PBEsol predicts that ThLiH₄ [P4/mmm, #123] has a minimum eigenvalue of the electron-phonon resistivity tensor ρ_e-ph at 300 K of 28.31 μΩ·cm, a ratio of the largest to the smallest principal resistivity of 1.82, a Ziman resistivity ρ_e-ph at T = 77 K of 5.68 μΩ·cm, a phonon-limited (1/ρ)(dρ/dT) at T = 300 K of 0.42 % per K, a τ_Drude(300 K) of 9.6 fs and a DFT-PBEsol intraband plasma frequency of 3.90 eV. r²SCAN predicts that IrLi₄Ge [Immm, #71] has a minimum eigenvalue of the electron-phonon resistivity tensor ρ_e-ph at 300 K of 7.28 μΩ·cm, a ratio of the largest to the smallest principal resistivity of 5.22, a Ziman resistivity ρ_e-ph at T = 77 K (r²SCAN) of 2.10 μΩ·cm, a r2SCAN relative temperature coefficient of the electron-phonon resistivity, d(ln ρ)/dT, at 300 K of 0.385 % per K, a τ_Drude (300 K, r2SCAN) of 13.8 fs and an unscreened plasma frequency ω_p from the r²SCAN functional of 4.83 eV. PBEsol gives BaCu2Ga [R-3m] a minimum eigenvalue of the electron-phonon resistivity tensor ρ_e-ph at 300 K of 17.06 μΩ·cm, a ratio of the largest to the smallest principal resistivity of 6.09, a Ziman resistivity ρ_e-ph at T = 77 K of 5.11 μΩ·cm, a phonon-limited (1/ρ)(dρ/dT) at T = 300 K of 0.34 % per K, a τ_Drude(300 K) of 8.0 fs and a DFT-PBEsol intraband plasma frequency of 5.10 eV. PBEsol gives CaZn [Pm-3m] a minimum eigenvalue of the electron-phonon resistivity tensor ρ_e-ph at 300 K of 14.85 μΩ·cm, a ratio of the largest to the smallest principal resistivity of 1.00, a Ziman resistivity ρ_e-ph at T = 77 K of 3.00 μΩ·cm, a phonon-limited (1/ρ)(dρ/dT) at T = 300 K of 0.35 % per K, a τ_Drude(300 K) of 9.4 fs and a DFT-PBEsol intraband plasma frequency of 5.93 eV.